Computed values

Calculations on a neutral Al vacancy in InAlPSb [R3m] (28-atom cell) with DFT-PBE yield a calculated HOMO-LUMO gap of 0.000 eV.
With HSE06@PBE, we obtain for the F_O defect (2-fold site) in hexagonal Al2H3P3O9 [P6_3/m] (1 in 18) a calculated HOMO-LUMO gap of 2.887 eV, a net μ_spin per cell of 1 μ_B and a maximum site-projected spin moment of 0.256 μ_B.
Calculations on the N_O defect (site 2 of 5) in monoclinic ordered Ge0.5Si0.5O2 [C2] (1 in 24) with HSE06@PBE yield a calculated HOMO-LUMO gap of 3.228 eV, a net μ_spin per cell of 1 μ_B and a maximum site-projected spin moment of 0.311 μ_B.
Calculations on the V_Ge× defect (next to 1 Ge and 3 Si) in tetragonal ordered Si0.375Ge0.625 [P-42m] (under -1% of biaxial strain in the (001) plane, 32-atom cell) with DFT-PBEsol yield a calculated HOMO-LUMO gap of 0.000 eV.